Simulation summary

a free-standing (001) film of 6 cation layers cut from polar orthorhombic (Pca21) ZrO2, polar axis c, with 2 H2O taken up on each face and 1 × (H⁺ taken off on the positive face and H⁺ added on the negative face) per 27 Å² cell / r²SCAN+rVV10 (remark: not checked against measurements) / distance between cation planes 1 and 2, counting from the positively polarised side: 2.536 Å / distance between cation planes 2 and 3, counting from the positively polarised side: 2.528 Å / distance between cation planes 3 and 4, counting from the positively polarised side: 2.535 Å / distance between cation planes 4 and 5, counting from the positively polarised side: 2.544 Å / distance between cation planes 5 and 6, counting from the positively polarised side: 2.526 Å
freestanding (011)-oriented HfO2 thin film 8 cation layers thick, cut from the ferroelectric orthorhombic Pca2_1 phase, polar axis c, with 5 H2O taken up on each face per 37 Å² cell / r²SCAN+rVV10 (remark: not checked against measurements) / distance between cation planes 1 and 2, counting from the positively polarised side: 1.621 Å / distance between cation planes 2 and 3, counting from the positively polarised side: 1.846 Å / distance between cation planes 3 and 4, counting from the positively polarised side: 1.779 Å / distance between cation planes 4 and 5, counting from the positively polarised side: 1.802 Å / distance between cation planes 5 and 6, counting from the positively polarised side: 1.787 Å / distance between cation planes 6 and 7, counting from the positively polarised side: 1.762 Å
freestanding (001)-oriented Hf0.5Zr0.5O2 thin film 6 cation layers thick, cut from the ferroelectric orthorhombic Pca2_1 phase, polar axis c, Hf and Zr in alternate planes, with 3 H2O taken up on each face and 1 × (H⁺ taken off on the positive face and H⁺ added on the negative face) per 26 Å² cell / r²SCAN+rVV10 (remark: not checked against measurements) / distance between cation planes 1 and 2, counting from the positively polarised side: 2.523 Å / distance between cation planes 2 and 3, counting from the positively polarised side: 2.517 Å / distance between cation planes 3 and 4, counting from the positively polarised side: 2.525 Å / distance between cation planes 4 and 5, counting from the positively polarised side: 2.532 Å / distance between cation planes 5 and 6, counting from the positively polarised side: 2.510 Å